Calculations on LuFeBC [P4mm] (on the lattice of ScFeBC) with DFT-PBEsol yield a mean nearest-neighbour distance of 1.850 Å and a d_avg (Lu site to first-shell neighbours) of 2.559 Å. With DFT-PBEsol, we obtain for paraelectric LiNbO3 (-4.5% biaxial strain in the (0001) plane, other dimensions held) a mean nearest-neighbour distance of 1.837 Å, a minimum first-shell distance around Li of 1.810 Å and a longest Li–neighbour distance in the first coordination sphere of 1.810 Å. Calculations on ZrGeSb [#129] (+3% shear strain between [100] and [001]) with DFT-PBEsol yield a mean nearest-neighbour distance of 2.802 Å, a minimum first-shell distance around Zr of 2.825 Å and a longest Zr–neighbour distance in the first coordination sphere of 3.100 Å. Calculations on MnVNP [Cc] (+1.6% biaxial strain in the (001) plane, other dimensions held) with DFT-PBEsol yield a mean nearest-neighbour distance of 2.001 Å, a minimum first-shell distance around V of 1.970 Å and a longest V–neighbour distance in the first coordination sphere of 2.096 Å. Calculations on Mg2SnSiO6 [Cm] (on the lattice of Mg2SiGeO6) with DFT-PBE yield a mean nearest-neighbour distance of 1.849 Å and a d_avg (Sn site to first-shell neighbours) of 1.883 Å. With DFT-PBE, we obtain for La4Y2O9 [#12] (+1.6% biaxial strain in the (001) plane, other dimensions held) a mean nearest-neighbour distance of 2.337 Å, a minimum first-shell distance around La of 2.366 Å and a longest La–neighbour distance in the first coordination sphere of 2.756 Å. With DFT-PBE, we obtain for BaTiO3 [#221] (on the lattice of BaZrO3) a mean nearest-neighbour distance of 2.293 Å and a mean bond length between the Ti site and its 6 nearest neighbours of 2.118 Å. With DFT-r2SCAN, we obtain for TiTaCu6 [#25] (+2.4% shear strain between [100] and [001]) a mean nearest-neighbour distance of 2.525 Å, a minimum first-shell distance around Ti of 2.565 Å and a longest Ti–neighbour distance in the first coordination sphere of 2.753 Å. With DFT-r2SCAN, we obtain for a 2D form of GaSe (+1.5% biaxial strain in its plane) a mean nearest-neighbour distance of 2.461 Å, a thickness d from the bottommost to the topmost atom of 4.705 Å, a minimum first-shell distance around Ga of 2.442 Å and a longest Ga–neighbour distance in the first coordination sphere of 2.481 Å. Calculations on a 2D form of CdO with DFT-PBE yield a mean nearest-neighbour distance of 2.243 Å, an a-axis lattice constant of 4.476 Å and a mean bond length between the Cd site and its 4 nearest neighbours of 2.243 Å. With DFT-r2SCAN, we obtain for BaHfSn2O7 [#74] (on the lattice of BaHfTi2O7) a mean nearest-neighbour distance of 2.050 Å and a mean bond length between the Sn site and its 6 nearest neighbours of 2.022 Å. With DFT-PBE, we obtain for a 2D form of ordered Hf0.5Zr0.5SeTe a mean nearest-neighbour distance of 2.758 Å, a thickness d from the bottommost to the topmost atom of 3.699 Å, an a-axis lattice constant of 3.868 Å, a lattice parameter b of 6.708 Å and a mean bond length between the Zr site and its 6 nearest neighbours of 2.778 Å. Calculations on ordered Ge0.5Si0.5O2 [#113] (+2.4% biaxial strain in the (001) plane, other dimensions held) with DFT-PBEsol yield a mean nearest-neighbour distance of 1.802 Å, a minimum first-shell distance around Ge of 1.885 Å and a longest Ge–neighbour distance in the first coordination sphere of 1.950 Å. With DFT-PBE, we obtain for TiNbN2 [#123] (+1.5% biaxial strain in the (001) plane, other dimensions held) a mean nearest-neighbour distance of 2.161 Å, a minimum first-shell distance around Ti of 2.161 Å and a longest Ti–neighbour distance in the first coordination sphere of 2.206 Å. Calculations on a 2D form of InSb with DFT-PBEsol yield a mean nearest-neighbour distance of 2.963 Å, a thickness d from the bottommost to the topmost atom of 6.385 Å, an a-axis lattice constant of 3.651 Å and a mean bond length between the In site and its 6 nearest neighbours of 3.012 Å. Calculations on LuGaO3 [#12] (on the lattice of InGaO3) with DFT-PBE yield a mean nearest-neighbour distance of 1.996 Å and a mean bond length between the Lu site and its 6 nearest neighbours of 2.215 Å.